Calculated properties

cubic In4CdLi3La4Mg4 (space group P-43m)
functional: GAM
volume per atom: 26.4 A^3/atom